Computed values

Within TASK on r²SCAN geometries, indium-doped α-Ga2O3 (R-3c), 6.25% Ga-site substitution, 2.6×10²¹ cm⁻³ (neutral dopants arranged periodically, fixed undoped r2SCAN cell, without spin-orbit interaction) (remark: not checked against measurements) is found to have an electron–dopant scattering potential (rms matrix element × cell volume) for states 0.86 Å⁻¹ apart and 1.91 eV from the band edge of 22 eV Å³.
A Zn atom (bonded to 4 O; 3.67 Å from the defect) at an O vacancy with one H 4.4 Å away (charge -1; as H on metal; the missing O was bonded to 3 In; the metals nearest to the vacant site are In at 1.5 Å, In at 2.2 Å, Ga at 2.5 Å, In at 2.7 Å and In at 3.5 Å) in amorphous indium gallium zinc oxide with an atomic ratio of In:Ga:Zn = 3:1:2 was studied in LAK on r²SCAN geometries (remark: such values missed their lab check; a learned potential made the glass; it may ionize in a larger cell; metals trap two of the electrons, and in HSE06 such forms are almost never as stable as charge +1; includes a lasting rearrangement of the glass), where its zinc-67 quadrupolar coupling C_Q equals -12.7 MHz.